DFT-HSE06 gives Si on the Zn site in zinc telluride (P6$_4$22, No. 181) (16.7% Si) a calculated widest gap in the density of states around E$_F$ of 1.152 eV and a calculated energy of the lowest unoccupied state relative to the highest occupied state of 1.152 eV. In the lab, undoped ZnTe (F-43m) shows a band gap of 2.26 eV (298 K).